Formula; Space group; Functional; Energy of formation [eV/atom]
Ag2NiO2 (silver nickel oxide); R-3m, No. 166; r2SCAN+U; -0.6
Cr4SnS8 (chromium tin sulfide); F-43m, No. 216; r²SCAN; -0.9
Ba2CdS3; Pnma; r2SCAN+rVV10; -1.9
layered perovskite Li2SrTa2O7; Cmcm, No. 63; r²SCAN; -3.0